Simulation summary

Crystal; Symmetry; Theory; Bulk modulus K [GPa]
trigonal Ni2CuAl2; P3m1, no. 156; EAM (force field); 100
tetragonal BaAgGa; P4/nmm, no. 129; HSE06; 19